crystal & space group & system & functional & remark & ZPL of the conduction-band-to-defect transition (initial charge state -1) [eV] & reorganisation energy λ for electron capture by a centre of charge -1 [eV] & PL peak position for radiative electron capture by the -1 charge state [eV] & PL FWHM (300 K, electron capture, initial charge -1) [eV] \\
\hline
2H-MoSe$_{2}$ & P6$_{3}$/mmc, no. 194 & Ce$_\text{Mo}$ & HSE06 & not checked against measurements & 0.72 & 0.07 & 0.65 & 0.14 \\